r2SCANh predicts that brownmillerite-type Sr₂In₂O₅ has a theoretical minimum vertical gap between the valence and conduction bands of 2.21 eV, a density of 5.78 g/cm3 and a formation energy with respect to competing phases of 45 meV per atom.
r2SCAN predicts that SrTi₅O₁₁ (P2₁/c) has a total magnetic moment per atom of 0.0 Bohr magnetons per atom.
DD-RSH-CAM with spin-orbit coupling predicts that M'-lutetium tantalate (P2/c) has a theoretical bandgap difference (lowest direct − fundamental, DD-RSH-CAM) of 0.32 eV.
r2SCAN predicts that HfMoN₂ (011) (Pnma) has an E_vac − E_F of 2.9 eV.
r2SCAN+rVV10 predicts that ScSbSe₃ (0001) (R3m) (remark: may be polar) has a surface energy γ of 0.2 J/m2.
r2SCAN gives ZnAlSbTe (Pmn2₁) a r2SCAN high-frequency relative permittivity of 9.01.
r2SCAN+rVV10, against HSE06's band edges predicts that interstitial H (Hᵢ) in Mg₃HgTe₄ (P-43m) has a min(E_T − E_V, E_C − E_T) for the deepest defect level of 0.65 eV, a defect donor level below the conduction band edge of 0.65 eV, an energy of the defect's acceptor level (E_VBM = 0) of 1.33 eV and a defect formation energy of interstitial hydrogen in the +1 charge state for E_F at the top of the valence band of 0.56 eV.
r2SCAN predicts that BaAu₂Ga₂ (Pnma) has a bulk modulus of 61 GPa.